First-principles data

When tetragonal ordered Hf$_{1.5}$Zr$_{0.5}$Rh (P4/mmm, #123) is calculated with vdW-DF3-opt1, the D(E) averaged from about 0.4 eV below to about 0.4 eV above E$_F$ is 0.855 states/eV per atom. We ran DFT (LDA) on the (110) surface of Y3Cu (P4/mmm) (9.8 Å film) (remark: doubtful: it includes the strain energy of another functional's geometry) and found that its surface energy γ is 1.22 J/m2. We ran DFT-PBEsol on tetragonal Ag$_4$NaCl$_5$ (I4/mmm, #139) and found that its calculated band gap E$_g$ is 0.95 eV. When Y4CuZn2Ga (R-3m) is calculated with DFT-PBEsol (remark: without LO-TO splitting), the ω$_{max}$(Γ) is 168 1/cm. We ran DFT-HSE06 on a (100)-oriented surface of orthorhombic Pt$_2$FeZr$_5$ (Pbam, #55) (7.2 Å slab) (remark: doubtful: it includes the strain energy of another functional's geometry) and found that its surface energy γ is 1.54 J/m2. When orthorhombic Ga$_8$Zn$_4$Mn (Immm, #71) is calculated with MACE-MPA-0 (machine-learned potential), the arithmetic mean of the Voigt and Reuss shear moduli is 18.35 GPa, the Hill-averaged Young's modulus is 49.06 GPa, the Γ-point frequency of the computational cell's topmost phonon branch is 179.0 1/cm, the polycrystalline Poisson's ratio ν (Hill average) is 0.337, the longitudinal sound velocity v$_l$ (polycrystalline) is 3.333 km s⁻¹ and the transverse wave speed c$_T$ in a polycrystalline solid is 1.653 km s⁻¹. When a Sn substitutional on Ga (site 3 of 4) in monoclinic Al$_5$Ga$_5$CdO$_{16}$ (Cm, #8) (substitution level 1/5) is calculated with PBEsol+D3(BJ) (remark: doubtful: it includes the strain energy of another functional's geometry), the energy of substitution is 2.53 eV. We ran HISS on a neutral C-site vacancy (site 2 of 3) in rhombohedral Nb$_3$TiC$_3$ (R3m, #160) (cell size N$_{atoms}$ = 28) and found that its D(E) averaged from about 0.4 eV below to about 0.4 eV above E$_F$ is 0.352 states/eV per atom. We ran HISS on a (001)-oriented surface of monoclinic InAg$_2$Au$_6$ (C2/m, #12) (8.2 Å slab) and found that its calculated band gap E$_g$ is 0.00 eV. We ran DFT-PBEsol on a Cl substitutional on N (3-fold site) in hexagonal Hf$_3$BaN$_4$ (P6$_3$/mmc, #194) (substitution level 1/24) and found that its energy of substitution is 1.75 eV. When a neutral Cs vacancy in CsCuCdSe2 (C2/m) (30-atom cell) is calculated with r2SCAN+D4, the calculated maximum bandgap in the neighbourhood of the Fermi energy is 2.046 eV and the calculated HOMO-LUMO energy gap ΔE$_{HL}$ is 0.000 eV. When a (11$\bar{2}$0)-oriented surface of rhombohedral Nb$_2$TaTiC$_3$ (R3m, #160) (6.2 Å slab) is calculated with r2SCAN+SOC (remark: doubtful: it includes the strain energy of another functional's geometry), the surface energy γ is 3.40 J/m2.